AlH(CH3)2Cl* + Cu* -> Al(CH3)2Cl* + CuH* step on the Al-terminated θ-CuAl2(001) slab / harmonic transition-state theory on r2SCAN+rVV10//rev-vdW-DF2 (remark: the same calculation in rev-vdW-DF2 missed its lab check on barriers) / common logarithm of the rate constant of the back reaction in s⁻¹ per site, at 300 °C and unit coverages 10.2
bond-breaking step that turns adsorbed CH3NCH2 into adsorbed CH3NCH plus hydrogen adatom on Al/Co-terminated CoAl(110) / harmonic transition-state theory on optB88-vdW//rev-vdW-DF2 (remark: the same calculation in rev-vdW-DF2 missed its lab check on barriers) / common logarithm of the rate constant of the back reaction in s⁻¹ per site, at 300 °C and unit coverages 7.1 / base-10 logarithm of the reactive sticking coefficient at 300 °C 0.0
the reaction NH3* + O* → NH2* + OH* on Mo(110) / harmonic transition-state theory on r2SCAN+rVV10//rev-vdW-DF2 (remark: the same calculation in rev-vdW-DF2 missed its lab check on barriers; the barrier may be too low, as DFT didn't follow the whole path) / common logarithm of the rate constant of the back reaction in s⁻¹ per site, at 300 °C and unit coverages 7.5
step SiI2N(C(CH3)(NCH(CH3)2))(CH(CH3)2)(ad) → MeC(NiPr)2(ad) + SiI2(ad) at the Ni-terminated (100) face of δ-phase Ni2Si (axis convention b < a < c), iPr-amd: N,N'-diisopropylacetamidinate / harmonic transition-state theory on RPBE//rev-vdW-DF2 (remark: a bond is so stretched that an adsorbate may be little more than its pieces) / common logarithm of the rate constant of the back reaction in s⁻¹ per site, at 300 °C and unit coverages 2.0
the reaction CCN* → CN* + C* on Al/Sc-terminated Al3Sc(111) / harmonic transition-state theory on RPBE//rev-vdW-DF2 (remark: an adsorbed atom has sunk below the surface; the surface itself rearranges) / common logarithm of the rate constant of the back reaction in s⁻¹ per site, at 300 °C and unit coverages 2.2
the reaction Nb(CH2)* → Nb* + CH2* on Si-terminated NbSi2(10-12) / harmonic transition-state theory on optB88-vdW//rev-vdW-DF2 (remark: the same calculation in rev-vdW-DF2 missed its lab check on barriers; the surface itself rearranges) / common logarithm of the rate constant of the back reaction in s⁻¹ per site, at 300 °C and unit coverages 7.1
Al(CH3)2Cl* dissociation into Al(CH3)Cl* and CH3* on Co(0001) / harmonic transition-state theory on optB88-vdW//rev-vdW-DF2 (remark: the same calculation in rev-vdW-DF2 missed its lab check on barriers; it probably has a faster way to split; only an estimate, as no saddle converged; a reactant or product has no intact minimum) / common logarithm of the rate constant of the back reaction in s⁻¹ per site, at 300 °C and unit coverages -0.4
the reaction MoF5* + SiCl3* → MoF4* + SiCl3F* on Si-terminated Mo3Si(110) / harmonic transition-state theory on RPBE//rev-vdW-DF2 (remark: a bond is so stretched that an adsorbate may be little more than its pieces; further bonds break past the saddle) / common logarithm of the rate constant of the back reaction in s⁻¹ per site, at 300 °C and unit coverages 1.0